First-principles data

formula	space group	method	calculated Kane energy EP of the lowest direct interband transition [eV]
Ca₂AgO₃	No. 15	r2SCAN	0.05